formula & space group & method & remark & enthalpy of formation [eV atom⁻¹] & experiment \\
\hline
PtCuAl6 & P4/mmm, tetragonal & HSE06 & doubtful: it includes the strain energy of another functional's geometry & -0.3 & - \\
Nb4B2SnAs & P-6m2, hexagonal & PBEsol & - & -0.6 & - \\
MoTa3Nb2C3 & P3m1, trigonal & LDA & - & -0.5 & - \\
aluminium orthovanadate & F-43m, cubic & HSE06 & - & -2.8 & - \\
Sc2MnNiAu8 & I4/mmm, tetragonal & r2SCAN & - & -0.5 & - \\
Pt4Si & I4/m & TM & - & -0.3 & - \\
ordered TaGe0.25Sn0.75 & Cmmm, orthorhombic & rev-vdW-DF2 & doubtful: it includes the strain energy of another functional's geometry & 0.2 & - \\
SrMg5Bi4 & P-3m1, trigonal & PET-OMAD-S (machine-learned potential) & - & -0.4 & - \\
Hf3ScN & Cmcm, orthorhombic & HSE06 & - & -0.7 & - \\
ordered LiIn0.5Al0.5S2 & I-4, tetragonal & r2SCAN+D3(BJ) & - & -1.4 & - \\
LiO & P42/mmc & WC & doubtful: it includes the strain energy of another functional's geometry & -1.1 & Li2O2 (P63/mmc): formation enthalpy -151.2 kcal/mol (298 K) \\
WC-type molybdenum mononitride & P-6m2, hexagonal & r2SCAN+rVV10 & - & -0.5 & MoN (phase not stated): formation enthalpy -17 kcal/mol \\
AgY2Sc & P4/mmm, tetragonal & HSE06 & - & -0.1 & - \\
SrSi4O9 & P-6c2, hexagonal & r2SCAN+D3(BJ)-ATM & doubtful: it includes the strain energy of another functional's geometry & -3.1 & - \\
ZnSbTe & Pmn21 & PBEsol & - & 0.0 & - \\
AuAg & Pmmn & LDA & - & 0.0 & Ag0.5Au0.5 (alloy, Fm-3m): formation enthalpy -0.95 kcal/mol (solid solution) \\
ordered SnSSe0.5Te0.5 & P3m1, trigonal & TM & doubtful: it includes the strain energy of another functional's geometry & -0.4 & - \\
Mg2CdSc6Ga3 & Cmmm, orthorhombic & PBEsol & - & -0.4 & - \\
NaBa2AgBr6 & R3, rhombohedral & r2SCAN+SOC & - & -2.0 & - \\
KCaIrH6 & F-43m, cubic & N12 & - & -0.4 & - \\
BaMg2As2 & Fddd, orthorhombic & PBEsol & - & -0.9 & - \\
NbNi2Si2 & P4/mbm, tetragonal & LDA & doubtful: it includes the strain energy of another functional's geometry & -0.6 & - \\
La2NiC2 & I4/mmm, tetragonal & TM & - & 0.0 & - \\
Ba2Mg & I4/mmm & HSE06 & - & -0.1 & - \\
BeZn3SeTe3 & Amm2, orthorhombic & MACE-MPA-0 (machine-learned potential) & - & -0.5 & - \\
Cu3AsS2Se2 & C2 & PBEsol & - & -0.2 & - \\
ScLiTe2 & R3m, rhombohedral & PBEsol & - & -1.1 & - \\
RbNa2TaSe4 & I-42m & r2SCAN & - & -1.2 & - \\
LaY4Ta2O12 & Cm & r2SCAN & - & -3.6 & - \\
LaAu4 & I4/mmm & HSE06 & - & -0.6 & - \\
MgRhPtAl & F-43m, cubic & r2SCAN & - & -1.0 & - \\
Cd4LaY & F-43m, cubic & mBEEF & - & -0.4 & - \\